h-BN on monolayer WSe2, mean line of the regular W atoms inside the monolayer WSe2 in a stack by PBEsol on HSE06+D3(BJ) geometries (remark: one small model of the interface) => std. dev. over atoms of the initial-state W 4f BE shift 0.01 eV